Calculated properties

crystal; space group; method; result
hexagonal Hf₄C₂BiSe; P6̄m2, #187; r²SCAN; "average partial charge on hafnium by Bader partitioning 1.73 e; average partial charge on carbon by Bader partitioning -2.31 e; average partial charge on bismuth by Bader partitioning -0.98 e; average partial charge on selenium by Bader partitioning -1.32 e"
monoclinic Fe₂OsBr₈; C2/m, #12; r2SCAN+U+rVV10; "average partial charge on iron by Bader partitioning 1.18 e; average partial charge on osmium by Bader partitioning 1.10 e; average partial charge on bromine by Bader partitioning -0.43 e"
monoclinic PdCu₆Zn₂; C2/m, #12; r²SCAN; "average partial charge on palladium by Bader partitioning -0.52 e; average partial charge on copper by Bader partitioning -0.02 e; average partial charge on zinc by Bader partitioning 0.31 e"
SrCa2WO6; R3; r²SCAN; "average partial charge on strontium by Bader partitioning 1.61 e; average partial charge on calcium by Bader partitioning 1.59 e; average partial charge on tungsten by Bader partitioning 3.14 e; average partial charge on oxygen by Bader partitioning -1.32 e"
hexagonal Mg₆IrBi₂; P6̄2m, #189; r²SCAN; "average partial charge on magnesium by Bader partitioning 1.50 e; average partial charge on iridium by Bader partitioning -4.57 e; average partial charge on bismuth by Bader partitioning -2.21 e"
CaPdSn; P-62m; r²SCAN; "average partial charge on calcium by Bader partitioning 1.38 e; average partial charge on palladium by Bader partitioning -1.15 e; average partial charge on tin by Bader partitioning -0.23 e"
YPS4; P21/c; r2SCAN+rVV10; "average partial charge on yttrium by Bader partitioning 2.04 e; average partial charge on phosphorus by Bader partitioning 1.60 e; average partial charge on sulfur by Bader partitioning -0.91 e"
monoclinic SbH₃F₈; P2₁, #4; r2SCAN+rVV10; "average partial charge on antimony by Bader partitioning 3.39 e; average partial charge on hydrogen by Bader partitioning 0.76 e; average partial charge on fluorine by Bader partitioning -0.71 e"